r2SCAN predicts that Sb incorporated on the Zn sublattice in rhombohedral IGZO (R3m) (ordered structure, +3 charge state) has a distance from Sb to O (the 3 nearest O) of 1.91 Å, a stretching force constant between Sb and O (the 3 nearest O) of 20.6 eV/Å², a distance from Sb to O (the 4th nearest O) of 1.93 Å, a stretching force constant between Sb and O (the 4th nearest O) of 17.1 eV/Å², a distance from Sb to O (the 5th nearest O) of 2.20 Å and a stretching force constant between Sb and O (the 5th nearest O) of 1.2 eV/Å².
r2SCAN gives Sb incorporated on the Ga sublattice in corundum-type gallium sesquioxide (uncharged) a distance from Sb to O (the 3 nearest O) of 2.16 Å, a stretching force constant between Sb and O (the 3 nearest O) of 4.6 eV/Å², a distance from Sb to O (the 4th to 6th nearest O) of 2.25 Å and a stretching force constant between Sb and O (the 4th to 6th nearest O) of 1.9 eV/Å².
PBEsol predicts that Sb on Mg's site in MgO (Fm-3m) (charge +1) has a distance from Sb to O (the 6 nearest O) of 2.21 Å and a stretching force constant between Sb and O (the 6 nearest O) of 3.7 eV/Å².
r2SCAN predicts that Sb incorporated on the Zn sublattice in zinc monoxide (charge state +3) has a distance from Sb to O (the 3 nearest O) of 1.91 Å, a stretching force constant between Sb and O (the 3 nearest O) of 21.5 eV/Å², a distance from Sb to O (the 4th nearest O) of 1.92 Å and a stretching force constant between Sb and O (the 4th nearest O) of 20.0 eV/Å².
PBEsol predicts that Sb incorporated on the In sublattice in bixbyite diindium trioxide (Ia3̄) (In site with S₆ symmetry, charge state +2) has a distance from Sb to O (the 6 nearest O) of 2.03 Å and a stretching force constant between Sb and O (the 6 nearest O) of 8.5 eV/Å².